First-principles data

optB88-vdW//rev-vdW-DF2 run on adsorbed RuCl4 on Ru(0001) with preadsorbed CO at 7.9 per nm², lateral cell area: 1.02 nm² (remark: the same calculation in rev-vdW-DF2 missed its lab check on clean surfaces; it may split as it lands) finished: ΔE_ads relative to the clean surface (positive = weaker adsorption) = 2.19 eV
rev-vdW-DF2 run on NH2NH on Rh(111) with 1.9 preadsorbed MeCp ligands per nm², lateral cell area: 1.57 nm² (remark: this method missed its lab check on clean surfaces; the clean surface's cell may differ in width) finished: ΔE_ads relative to the clean surface (positive = weaker adsorption) = 0.38 eV